Task: estimate the PET-OMat-S (machine-learned potential) result for Au4Ag (space group R-3m, No. 166).
Answer: ΔEf -0.03 eV per atom

Task: estimate the LDA result for chalcopyrite LiGaTe2 (space group I-42d) (remark: doubtful: it includes the strain energy of another functional's geometry).
Answer: ΔEf -0.59 eV per atom

Task: estimate the PBE result for ZrTi (space group C2/m).
Answer: ΔEf 0.05 eV per atom

Q: What does rev-vdW-DF2 give for MoGeSi (space group I4mm) (remark: doubtful: it includes the strain energy of another functional's geometry)?
A: The ΔEf is -0.22 eV per atom.

Task: estimate the r2SCAN result for Ti3CN2 (space group I4/mmm, No. 139).
Answer: ΔEf -1.70 eV per atom

Task: estimate the PBE result for ScGa2AlO6 (space group R3, No. 146) (remark: doubtful: it includes the strain energy of another functional's geometry).
Answer: ΔEf -2.48 eV per atom

Task: estimate the PET-OMat-S+D3(BJ) (machine-learned potential) result for an atomically thin sheet of chromium silicon tritelluride (space group R-3, No. 148) (1 layer).
Answer: ΔEf -0.09 eV per atom

Task: estimate the PET-OMAD-S+D3(BJ) (machine-learned potential) result for a sheet of BiSbS3 (space group P21/m) (1 layer).
Answer: ΔEf -0.35 eV per atom

Task: estimate the PBEsol result for Li2ZnSi3 (space group P3m1) (remark: doubtful: it includes the strain energy of another functional's geometry).
Answer: ΔEf -0.15 eV per atom

Task: estimate the PET-OMat-S (machine-learned potential) result for Ag3Cr3SeS2Te3 (space group Cm, No. 8).
Answer: ΔEf -0.26 eV per atom

Q: What does PBE give for ordered Ba0.5Sr1.5ZrSnO6 (space group I4mm, No. 107) (remark: doubtful: it includes the strain energy of another functional's geometry)?
A: The ΔEf is -2.74 eV per atom.

Q: What does PET-OMat-S (machine-learned potential) give for molybdenum digermanide (space group Pnma, No. 62)?
A: The ΔEf is -0.10 eV per atom.

In the lab, SnS2 (P-3m1) shows a formation enthalpy of -153.6 kJ/mol (298 K).
Q: What does r2SCAN+D3(BJ) give for 2H-stannic sulfide (remark: doubtful: it includes the strain energy of another functional's geometry)?
A: The ΔEf is -0.58 eV per atom.

Task: estimate the PBE+D3(BJ) result for SnPtS4 (space group C2/m).
Answer: ΔEf -0.51 eV per atom

As measured, CoP (Pnma) has a formation enthalpy of -146 kJ/mol (298 K).
Q: What does MS2 give for CoP (space group Pnma) (remark: doubtful: it includes the strain energy of another functional's geometry)?
A: The ΔEf is -0.52 eV per atom.

As measured, Li2ZrO3 (C2/c) has a formation enthalpy of -1762.3 kJ/mol, or -3.0442 eV/atom (298 K).
Q: What does r2SCAN give for m-lithium zirconium oxide (remark: doubtful: it includes the strain energy of another functional's geometry)?
A: The ΔEf is -3.00 eV per atom.

Q: What does rSCAN give for MgCdZn6O8 (space group Pm) (remark: doubtful: it includes the strain energy of another functional's geometry)?
A: The ΔEf is -1.76 eV per atom.

Task: estimate the PBE result for cobalt digermanide (space group P-3m1, No. 164).
Answer: ΔEf 0.04 eV per atom

Q: What does SCAN give for ordered Hf0.25Zr0.25Ti0.5O2 (space group Imm2, No. 44) (remark: doubtful: it includes the strain energy of another functional's geometry)?
A: The ΔEf is -3.59 eV per atom.

Task: estimate the SevenNet-0 (machine-learned potential) result for Fe2CoNi (space group Pmmm, No. 47).
Answer: ΔEf -0.05 eV per atom

Task: estimate the PBE result for Si2CGe (space group R3m, No. 160).
Answer: ΔEf 0.38 eV per atom

Q: What does PBEsol give for ordered Sn0.25Ge0.125Si0.625 (space group R3m, No. 160)?
A: The ΔEf is 0.12 eV per atom.

Q: What does PBEsol+D3(BJ) give for LiBeAs (space group P4/nmm)?
A: The ΔEf is -0.50 eV per atom.

Q: What does LDA give for Zr4Ti4N5 (space group P-4m2, No. 115) (remark: doubtful: it includes the strain energy of another functional's geometry)?
A: The ΔEf is -1.65 eV per atom.